amorphous Al40.5Y36Si13.5Ti10 oxide
functional: r2SCAN
remark: a learned potential made the glass
E_form: -3.361 eV/atom

a-As0.6Se0.4
functional: r2SCAN+D3
remark: a learned potential made the glass
E_form: 0.0274 eV/atom

amorphous As40Ga15S45
functional: r2SCAN+D3
remark: a learned potential made the glass
E_form: -0.235 eV/atom

amorphous Si59.5Al40.5 oxynitride with 22% N
functional: r2SCAN
remark: a learned potential made the glass
E_form: -2.516 eV/atom

a-SiO2-Y2O3-Al2O3 (25.4 mol% Y2O3 and 15.5 mol% Al2O3, balance SiO2)
functional: r2SCAN
remark: a learned potential made the glass
E_form: -3.284 eV/atom

a-S52.8Ge25Te13.2As9
functional: r2SCAN+D3
remark: a learned potential made the glass
E_form: -0.178 eV/atom

amorphous As24Ge21.5S54.5
functional: r2SCAN+D3
remark: a learned potential made the glass
E_form: -0.170 eV/atom

a-Al2O3-Sc2O3-Ta2O5 (29 mol% Sc2O3 and 24 mol% Ta2O5, balance Al2O3)
functional: r2SCAN
remark: a learned potential made the glass
E_form: -3.238 eV/atom